First-principles data

Within rev-vdW-DF2, Te substituting for Sb (TeSb) (next to 1 Mo, 1 P and 2 W) in monoclinic WMoP₂Sb₂ (space group Cm, no. 8) (12.5% Te) is found to have a density of states within about 0.4 eV of the Fermi level of 0.316 states/eV per atom.
A neutral S antisite on the Se site (SSe) in orthorhombic Pb₄S₃Se (space group Pmmm, no. 47) (32-atom cell, from the pure elements) was studied in r2SCAN (remark: doubtful: it includes the strain energy of another functional's geometry), where its formation energy equals -0.05 eV.
A neutral Sc vacancy (site 2 of 3) in LaSc3Zn4 (space group P4/mmm) (32-atom cell, from the pure elements) was studied in HSE06 (remark: doubtful: it includes the strain energy of another functional's geometry), where its formation energy equals 1.72 eV.
Within r2SCAN+D4, a neutral Ga-on-Te antisite in a sheet of HgGaTeI (36-atom cell) is found to have a net spin moment of the cell of 1 μB and a largest spin moment on one atom of 0.128 μB.
Within MS-B86bl, rhombohedral Ca₂Pd₃Bi (space group R3̄m, no. 166) (remark: doubtful: it includes the strain energy of another functional's geometry) is found to have a formation energy of -0.65 eV/atom.
A neutral Rh antisite on the Si site (RhSi) in tetragonal LaRhPdSi₂ (space group I4̄m2, no. 119) (25-atom cell, from the pure elements) was studied in PBEsol, where its formation energy equals 1.03 eV.
a (101̄0)-oriented hexagonal Fe₃Al₂Ge surface (space group P6₃/mmc, no. 194) (4.2 Å film) was studied in r2SCAN, where its mean distance to the nearest neighbour equals 2.462 Å, its distance between the film's outermost nuclei equals 2.774 Å and its shortest distance between two atoms equals 2.326 Å.
Within PBEsol, a (010)-oriented monoclinic CoPTe surface (space group P2₁/c, no. 14) (11.5 Å film) is found to have a calculated band gap of 0.00 eV.
Within PBEsol, Y substituting for Ce in CeFe2P2 (space group I4/mmm) (1 in 5) is found to have a density of states within about 0.4 eV of the Fermi level of 1.231 states/eV per atom.
Within PBEsol, a (100)-oriented tetragonal Fr₂SnI₄ surface (space group I4/mmm, no. 139) (6.1 Å film) is found to have a surface energy of 0.06 J/m2.
Within SevenNet-l3i5 (machine-learned potential), Zn4Al3 (space group P63/m) is found to have a shear modulus (Hill average) of 11.17 GPa, a Young's modulus (Hill average) of 31.84 GPa, an elastic constant C11 of 104.8 GPa, an elastic constant C12 of 77.76 GPa, an elastic constant C13 of 63.05 GPa and an elastic constant C33 of 67.29 GPa.
Within HSE06, a (100)-oriented tetragonal Cs₂SnCl₃Br surface (space group I4mm, no. 107) (5.5 Å film) is found to have an ionization potential of 5.36 eV.